polar o-HfO2 with 12.5% of the cations replaced by Y and 3.12% of the O sites left vacant as compensation, (111) film, equibiaxial strain +2%, one SQS realization, cell contents Hf28Y4O62 by r2SCAN+rVV10 -> average effective coordination number of Y 6.7, mean bond length at Y sites 2.296 angstrom, average effective coordination number of Hf 6.4, mean bond length at Hf sites 2.132 angstrom, average effective coordination number of O 3.3, mean bond length at O sites 2.146 angstrom
rutile TiO2 with 2 Ti replaced by Y and 1 oxygen vacancy in a supercell of 8 formula units, (110) layer lattice-matched by strain to IrO2, lowest in energy of the arrangements tried, Cm space group by r2SCAN+rVV10 (remark: not checked against measurements; the rutile cell is partly reconstructed; for one orientation of the dopants) -> effective CN of Y atoms 6.1, max. Y displacement from ideal site 0.34 angstrom, max. O displacement from ideal site 0.51 angstrom
charge-compensated Y-doped tetragonal ZrO2 (P42/nmc) with Y on 6.25% of cation sites and vacancies on 1.56% of O sites, on a (001) polar-phase template at +2% epitaxial strain, in its own energetically favored orientation, one Zr30Y2O63 quasirandom configuration by r2SCAN+rVV10 (remark: the tetragonal cell is distorted, and is tetragonal only on average) -> average effective coordination number of Y 7.5, mean bond length at Y sites 2.336 angstrom, average effective coordination number of Zr 6.1, mean bond length at Zr sites 2.133 angstrom, average effective coordination number of O 3.1, mean bond length at O sites 2.142 angstrom
cation-anion co-doped HfO2 (Y on 3.12% of metal sites, F on 1.56% of anion sites) in the antipolar orthorhombic Pbca phase, stress-free, Hf31YO63F SQS supercell, one configuration by r2SCAN+rVV10 -> average effective coordination number of Y 7.0, mean bond length at Y sites 2.245 angstrom, average effective coordination number of Hf 6.8, mean bond length at Hf sites 2.134 angstrom, average effective coordination number of O 3.5, mean bond length at O sites 2.134 angstrom
P42/nmc polymorph of ZrO2 with an overall cation-site Y occupancy of 12.5%, a compensating O-site vacancy fraction of 3.12% and the dopants ordered to fill contiguous cation planes one at a time, perpendicular to the polar polymorph's c axis, variable-cell relaxation to zero stress, Zr28Y4O62 supercell by r2SCAN+rVV10 -> average effective coordination number of Y 7.3, mean bond length at Y sites 2.315 angstrom, average effective coordination number of Zr 6.8, mean bond length at Zr sites 2.154 angstrom, average effective coordination number of O 3.5, mean bond length at O sites 2.170 angstrom
rutile TiO2 with 1 Y_Ti and 1 H_i per 16-f.u. cell, lowest in energy of the arrangements tried, cell shape and volume relaxed, space group P1 by r2SCAN+rVV10 (remark: not checked against measurements; the rutile cell can't hold a distortion that may lower it) -> effective CN of Y atoms 6, max. Y displacement from ideal site 0.08 angstrom, max. O displacement from ideal site 0.32 angstrom, average distance from H to its bonded neighbors 0.980 angstrom, minimum H bond distance d_min 0.980 angstrom, effective CN of H atoms 1
CaTiO3-based perovskite alloy with 6 Y on the Ca sublattice and 6 Al on the Ti sublattice per 8 formula units, one quasi-random cell, stress-free, space group Pm by r2SCAN+rVV10 (remark: not checked against measurements) -> effective CN of Y atoms 7.6, max. Y displacement from ideal site 0.32 angstrom, average distance from Al to its bonded neighbors 1.909 angstrom, minimum Al bond distance d_min 1.876 angstrom, effective CN of Al atoms 6, max. Al displacement from ideal site 0.03 angstrom
Hf0.5Zr0.5O2:Y,Ta (6.25 and 6.25 cat%, respectively) in the monoclinic P21/c phase, stress-free, Hf14Zr14Y2Ta2O64 SQS supercell, one configuration by r2SCAN+rVV10 -> average effective coordination number of Y 6.7, mean bond length at Y sites 2.249 angstrom, average effective coordination number of Hf 6.7, mean bond length at Hf sites 2.128 angstrom, average effective coordination number of Zr 6.7, mean bond length at Zr sites 2.141 angstrom
Y:Hf0.5Zr0.5O2 in the antipolar Pbca phase, 6.25 cation% Y, with compensating V_O on 1.56% of O sites, on a (001) polar-phase template at -2% epitaxial strain, in its own energetically favored orientation, one Hf15Zr15Y2O63 quasirandom configuration by r2SCAN+rVV10 -> average effective coordination number of Y 6.4, mean bond length at Y sites 2.256 angstrom, average effective coordination number of Hf 6.8, mean bond length at Hf sites 2.133 angstrom, average effective coordination number of Zr 6.7, mean bond length at Zr sites 2.145 angstrom
yttrium and cerium co-doped monoclinic Hf0.5Zr0.5O2 (P21/c) on 6.25% and 3.12% of cation sites respectively, with 1.56% of O sites vacant for charge compensation, stress-free, Zr15Hf14Y2CeO63 SQS supercell, one configuration by r2SCAN+rVV10 -> average effective coordination number of Y 6.7, mean bond length at Y sites 2.263 angstrom, average effective coordination number of Hf 6.5, mean bond length at Hf sites 2.120 angstrom, average effective coordination number of Zr 6.7, mean bond length at Zr sites 2.143 angstrom
antipolar orthorhombic (Pbca) HfO2 with Y on 12.5% of the cation sites and Nb on 12.5% of the cation sites, stress-free, one quasi-random Hf24Y4Nb4O64 cell by r2SCAN+rVV10 -> average effective coordination number of Y 6.8, mean bond length at Y sites 2.254 angstrom, average effective coordination number of Hf 6.8, mean bond length at Hf sites 2.135 angstrom, average effective coordination number of Nb 6.6, mean bond length at Nb sites 2.047 angstrom
SrTiO3-based perovskite alloy with 4 Y on the Sr sublattice and 4 Al on the Ti sublattice per 8 formula units, stress-free P1 structure, one SQS configuration by r2SCAN+rVV10 (remark: not checked against measurements) -> effective CN of Y atoms 8.3, max. Y displacement from ideal site 0.26 angstrom, average distance from Ti to its bonded neighbors 1.945 angstrom, minimum Ti bond distance d_min 1.899 angstrom, effective CN of Ti atoms 6, max. Ti displacement from ideal site 0.03 angstrom
tetragonal (P42/nmc) Hf0.5Zr0.5O2 with Y on 6.25% of the cation sites, Ge on 3.12% of the cation sites and compensating vacancies on 1.56% of the O sites, stress-free, one quasi-random Zr15Hf14Y2GeO63 cell by r2SCAN+rVV10 -> average effective coordination number of Y 7.8, mean bond length at Y sites 2.318 angstrom, average effective coordination number of Hf 6.8, mean bond length at Hf sites 2.148 angstrom, average effective coordination number of Zr 6.6, mean bond length at Zr sites 2.144 angstrom
monoclinic (P21/c) Hf0.5Zr0.5O2 with La on 6.25% of the cation sites, Y on 6.25% of the cation sites and compensating vacancies on 3.12% of the O sites, stress-free, one quasi-random Hf14Zr14La2Y2O62 cell by r2SCAN+rVV10 -> average effective coordination number of Y 6.4, mean bond length at Y sites 2.267 angstrom, average effective coordination number of O 3.3, mean bond length at O sites 2.142 angstrom
(Y, Si)-codoped ZrO2 in the antipolar Pbca structure (6.25% and 3.12% cation substitution, respectively, with compensating vacancies at 1.56% of O sites), stress-free, Zr29Y2SiO63 SQS supercell, one configuration by r2SCAN+rVV10 -> average effective coordination number of Y 6.8, mean bond length at Y sites 2.274 angstrom, average effective coordination number of Zr 6.7, mean bond length at Zr sites 2.143 angstrom, average effective coordination number of Si 4.0, mean bond length at Si sites 1.683 angstrom
polar orthorhombic (Pca21) ZrO2 with Y on 3.12% of the cation sites and Nb on 3.12% of the cation sites, stress-free, one quasi-random Zr30YNbO64 cell by r2SCAN+rVV10 -> average effective coordination number of Y 6.8, mean bond length at Y sites 2.262 angstrom, average effective coordination number of Zr 6.7, mean bond length at Zr sites 2.146 angstrom, average effective coordination number of Nb 6.4, mean bond length at Nb sites 2.043 angstrom
tetragonal (P42/nmc) Hf0.5Zr0.5O2 with Y on 3.12% of the cation sites, Ga on 3.12% of the cation sites and compensating vacancies on 1.56% of the O sites, stress-free, one quasi-random Hf15Zr15YGaO63 cell by r2SCAN+rVV10 (remark: the tetragonal cell is distorted, and is tetragonal only on average) -> average effective coordination number of Y 7.6, mean bond length at Y sites 2.318 angstrom, average effective coordination number of Hf 6.5, mean bond length at Hf sites 2.127 angstrom, average effective coordination number of Zr 6.6, mean bond length at Zr sites 2.146 angstrom
polar Pca2₁ phase of HfO2 with 6.25 cat.% Y and 6.25 cat.% Ta, stress-free, Hf28Y2Ta2O64 SQS supercell, one configuration by r2SCAN+rVV10 -> average effective coordination number of Y 6.8, mean bond length at Y sites 2.256 angstrom, average effective coordination number of Hf 6.8, mean bond length at Hf sites 2.132 angstrom, average effective coordination number of Ta 6.6, mean bond length at Ta sites 2.045 angstrom
monoclinic (P21/c) ZrO2 with Y on 12.5% of the cation sites and W on 6.25% of the cation sites, stress-free, one quasi-random Zr26Y4W2O64 cell by r2SCAN+rVV10 -> average effective coordination number of Y 6.8, mean bond length at Y sites 2.258 angstrom, average effective coordination number of Zr 6.6, mean bond length at Zr sites 2.142 angstrom, average effective coordination number of W 6.2, mean bond length at W sites 1.969 angstrom
tetragonal (P42/nmc) HfO2 with Y on 6.25% of the cation sites and Nb on 6.25% of the cation sites, clamped to the polar phase's (001) plane at 0% biaxial strain, in its own lowest orientation, one quasi-random Hf28Y2Nb2O64 cell by r2SCAN+rVV10 (remark: the tetragonal cell is distorted, and is tetragonal only on average) -> average effective coordination number of Y 7.6, mean bond length at Y sites 2.300 angstrom, average effective coordination number of Hf 6.5, mean bond length at Hf sites 2.128 angstrom, average effective coordination number of Nb 4.3, mean bond length at Nb sites 1.913 angstrom
ZrO2 in the monoclinic P21/c phase, Y substituting on 6.25% of cation sites and F on 3.12% of anion sites, stress-free, Zr30Y2O62F2 SQS supercell, one configuration by r2SCAN+rVV10 -> average effective coordination number of Y 6.9, mean bond length at Y sites 2.245 angstrom, average effective coordination number of Zr 6.7, mean bond length at Zr sites 2.143 angstrom, average effective coordination number of O 3.4, mean bond length at O sites 2.147 angstrom
polar Pca2₁ phase of Hf0.5Zr0.5O2 with 6.25 cat.% Y and F on 3.12% of anion sites, stress-free, Hf15Zr15Y2O62F2 SQS supercell, one configuration by r2SCAN+rVV10 -> average effective coordination number of Y 6.9, mean bond length at Y sites 2.252 angstrom, average effective coordination number of Hf 6.8, mean bond length at Hf sites 2.134 angstrom, average effective coordination number of Zr 6.7, mean bond length at Zr sites 2.145 angstrom
tetragonal (P42/nmc) phase of ZrO2 with cation-site Y on 3.12% of cation sites and anion-site F on 1.56% of anion sites, stress-free, Zr31YO63F SQS supercell, one configuration by r2SCAN+rVV10 -> average effective coordination number of Y 7.5, mean bond length at Y sites 2.278 angstrom, average effective coordination number of Zr 6.6, mean bond length at Zr sites 2.155 angstrom, average effective coordination number of O 3.3, mean bond length at O sites 2.157 angstrom
Y-doped t-ZrO2 (P42/nmc) with 6.25% cation substitution, 1.56% charge-compensating and 3.12% uncompensated O vacancies per O site, stress-free, Zr30Y2O61 SQS supercell, one configuration by r2SCAN+rVV10 -> average effective coordination number of Y 7.8, mean bond length at Y sites 2.318 angstrom, average effective coordination number of Zr 6.6, mean bond length at Zr sites 2.156 angstrom, average effective coordination number of O 3.5, mean bond length at O sites 2.165 angstrom